First-principles data

* N_O in low-density a-InGaZnO4 (5.53 g/cm³): DFT (r2SCAN) (remark: a learned potential made the glass; not checked against measurements, and a related check on crystals missed; the sites that gave a value needn't be typical) std. dev. of ΔE_r among sites (O vacancy filling, reactant ½N2, charge state 0 to -1, Fermi level at the CB minimum) 0.57 eV, std. dev. of ΔE_r among sites (O vacancy filling, reactant ½N2, charge state +2 to -1, Fermi level at the CB minimum) 0.80 eV
* H-elimination step cyclo[CCHCHCHCH]* → cyclo[CCCHCHCH]* + H* on an Mo(110) slab: harmonic transition-state theory on r²SCAN+rVV10//rev-vdW-DF2 (remark: the same calculation in rev-vdW-DF2 missed its lab check on barriers) lg(k_fwd/s⁻¹) at 200 °C 8.2, lg(k_fwd/s⁻¹) at 300 °C 9.1, lg(k_fwd/s⁻¹) at 400 °C 9.8, log10 of the reverse rate coefficient in s⁻¹ per surface site at 300 °C, for unit coverages of the reacting species 3.0
* zinc-blende GaAs (F-43m), vacancy of As next to a vacancy of Ga, charge -1, spin 1/2, about Cs symmetry, nucleus: Ga with 3 As at 2.47 Å, with the most spin: r²SCAN on HSE06 geometries (remark: this charge is never the stable one; the isotropic part lacks core polarization; in a test radical the isotropic part was over 25% off the all-electron value) A_iso(⁶⁹Ga) 1047 MHz, anisotropic part (A∥ − a_iso)/2 of the ⁶⁹Ga hyperfine interaction 75.9 MHz
* monoclinic HfO2 (P21/c), Ag on Hf's site, net spin 0 μB at charge -1 and 1 μB at charge -2: DFT (r2SCAN) (remark: such values missed their lab check) free-to-bound emission linewidth at 0 K (electron capture in charge state -1) 0.50 eV